Simulation summary

We ran DFT (r2SCAN) on the (0001) surface of Cu7S3Cl4 (P3m1) and found that its E_surf is 0.03 J m⁻². When a (001)-oriented surface of Sn2CdCu5Te4Se4 (#111) is calculated with DFT (r2SCAN), the E_surf is 0.38 J m⁻². When a (211)-oriented surface of IrNb6Si (#210) is calculated with DFT (r2SCAN), the E_surf is 2.46 J m⁻². We ran DFT (r2SCAN) on a (0001)-oriented surface of CrTl2LiF6 (#164) and found that its E_surf is 0.28 J m⁻². We ran DFT (r2SCAN) on a (221)-oriented surface of CsCl-type AlIr and found that its E_surf is 2.42 J m⁻². When the (010) surface of Li2Cd3SiTe6 (P1) is calculated with DFT (r2SCAN), the E_surf is 0.19 J m⁻². When a (012)-oriented surface of ZnCo7B4 (#38) is calculated with DFT (r2SCAN), the E_surf is 2.64 J m⁻². We ran r²SCAN+rVV10 on a (41-2)-oriented surface of AlGa7Sb4As4 (#6) and found that its E_surf is 0.75 J m⁻². When a (011)-oriented surface of monoclinic MoO2 (#14) is calculated with DFT (r2SCAN), the E_surf is 1.65 J m⁻². We ran DFT (r2SCAN) on the (010) surface of Ca5(BO3)3F (Cm) and found that its E_surf is 1.97 J m⁻². We ran DFT (r2SCAN) on a (10-11)-oriented surface of Ir2Ba3O9 (#194) and found that its E_surf is 0.62 J m⁻². When the (11-21) surface of ZrNb3O6 (P6322) is calculated with DFT (r2SCAN), the E_surf is 1.56 J m⁻². We ran DFT (r2SCAN) on a (13-41)-oriented surface of SrS2O6 (#166) (remark: perhaps lowered by a distortion) and found that its E_surf is 0.16 J m⁻². When a (102)-oriented surface of CuAg2AsSe4 (#82) is calculated with r²SCAN+rVV10, the E_surf is 0.44 J m⁻². We ran r²SCAN+rVV10 on a (110)-oriented surface of CdAgCsTeSe (#62) (remark: perhaps lowered by a distortion) and found that its E_surf is 0.42 J m⁻². We ran DFT (r2SCAN) on the (101) surface of Rb3KBi4O12 (P4/mmm) and found that its E_surf is 0.82 J m⁻². When a (114)-oriented surface of Al4CuTi (#139) is calculated with DFT (PBEsol), the E_surf is 1.35 J m⁻². We ran DFT (r2SCAN) on the (001) surface of Nb4WSi3 (I4/mcm) and found that its E_surf is 2.42 J m⁻². When a (10-14)-oriented surface of MoSc2C2N (#194) is calculated with DFT (r2SCAN), the E_surf is 1.96 J m⁻². We ran DFT (r2SCAN) on a (301)-oriented surface of V2C (#62) and found that its E_surf is 3.17 J m⁻². We ran DFT (r2SCAN) on the (211) surface of Sc4Rh3Ir (Im-3m) and found that its E_surf is 2.04 J m⁻². We ran DFT (r2SCAN) on the (10-17) surface of Mg2SnTa2O9 (R-3c) (remark: may be polar) and found that its E_surf is 1.36 J m⁻². When a (001)-oriented surface of ScNa4As (#139) is calculated with DFT (r2SCAN), the E_surf is 0.22 J m⁻². We ran DFT (r2SCAN) on a (11-20)-oriented surface of ScMgLiTeSe2 (#160) and found that its E_surf is 0.60 J m⁻².